Computed values

| formula | symmetry | case | theory | result |
|---|---|---|---|---|
| NbMo4 | Fmmm | (010) surface, 6.7 Å film | GGA-PBEsol | computed energy gap 0.0 eV |
| PtAl<sub>3</sub> | Pnma | (100) face, film 6.8 angstroms in thickness | r²SCAN | DOS near E<sub>F</sub> (about ±0.2 eV) 0.147 states/eV per atom |